Computed values

CaFe₂Si₂ in I4/mmm | r2SCAN (remark: the magnetic order is undecided) | absolute DOS spin polarization at EF: 58 %
VCr₂C₂ in Cmcm | r2SCAN | absolute DOS spin polarization at EF: 0.0 %
ZrHg in P4/mmm | r2SCAN (remark: the magnetic order is undecided) | absolute DOS spin polarization at EF: 16 %
brezinaite (Cr₃S₄) in C2/m | r2SCAN | absolute DOS spin polarization at EF: 99 %
CuZrN₂ in P6₃/mmc | r2SCAN | absolute DOS spin polarization at EF: 58 %
Ca2La3Ge3 in P63/mcm | r2SCAN | absolute DOS spin polarization at EF: 48 %